{"formula": "In5Al", "sg": "Cmmm, #65", "case": "point defect V_Al (q = 0), 36-atom supercell", "xc": "r2SCAN", "average outward displacement of the defect's nearest neighbors [Å]": 0.071, "largest displacement of a host atom [Å]": 0.765}
{"formula": "TiSnTaS6", "sg": "Cm, #8", "case": "point defect V_S (q = 0) (next to 2 Sn and 1 Ti), 27-atom supercell", "xc": "r²SCAN+D3(BJ)", "average outward displacement of the defect's nearest neighbors [Å]": 0.011, "largest displacement of a host atom [Å]": 0.432}
{"formula": "WMo2S6", "sg": "Cm", "case": "neutral S vacancy (site 2 of 4), 36-atom cell", "xc": "r²SCAN+D3(BJ)", "average outward displacement of the defect's nearest neighbors [Å]": -0.015, "largest displacement of a host atom [Å]": 0.093}
{"formula": "Hf4Nb2Al3C3", "sg": "C2/c, #15", "case": "point defect V_C (q = 0) (site 2 of 2), 24-atom supercell", "xc": "r2SCAN", "average outward displacement of the defect's nearest neighbors [Å]": 0.060, "largest displacement of a host atom [Å]": 0.098}
{"formula": "RhCu4", "sg": "I4/m, #87", "case": "point defect V_Rh (q = 0), 30-atom supercell", "xc": "r2SCAN", "average outward displacement of the defect's nearest neighbors [Å]": -0.042, "largest displacement of a host atom [Å]": 0.057}
{"formula": "Ti5Pd", "sg": "P4/mmm, #123", "case": "point defect Ti_Pd (q = 0), 24-atom supercell", "xc": "r2SCAN", "average outward displacement of the defect's nearest neighbors [Å]": 0.015, "largest displacement of a host atom [Å]": 0.057}
{"formula": "La2Pt2Pd4B", "sg": "I4/mmm, #139", "case": "point defect V_La (q = 0), 36-atom supercell", "xc": "r2SCAN", "average outward displacement of the defect's nearest neighbors [Å]": -0.078, "largest displacement of a host atom [Å]": 0.099}
{"formula": "Sn5Ge8Si", "sg": "Cm, #8", "case": "point defect V_Ge (q = 0) (site 1 of 8), 42-atom supercell", "xc": "PBEsol", "average outward displacement of the defect's nearest neighbors [Å]": -0.452, "largest displacement of a host atom [Å]": 0.500}
{"formula": "Mn2Pd4InSn", "sg": "R-3m, #166", "case": "point defect Sn_Pd (q = 0) (next to 1 In, 4 Mn and 3 Sn), 32-atom supercell", "xc": "PBEsol", "average outward displacement of the defect's nearest neighbors [Å]": 0.101, "largest displacement of a host atom [Å]": 0.329}
{"formula": "CaPt2B2C", "sg": "I4/mmm", "case": "neutral B vacancy, 30-atom cell", "xc": "r2SCAN", "average outward displacement of the defect's nearest neighbors [Å]": 0.052, "largest displacement of a host atom [Å]": 0.069}
{"formula": "ZrAsS", "sg": "C2/m, #12", "case": "point defect V_Zr (q = 0), 30-atom supercell", "xc": "r2SCAN", "average outward displacement of the defect's nearest neighbors [Å]": 0.015, "largest displacement of a host atom [Å]": 0.196}
{"formula": "ZrPt2S2Te4", "sg": "P3m1, #156", "case": "point defect Zr_Pt (q = 0) (next to 6 Te), 36-atom supercell", "xc": "r²SCAN+rVV10", "average outward displacement of the defect's nearest neighbors [Å]": 0.166, "largest displacement of a host atom [Å]": 0.452}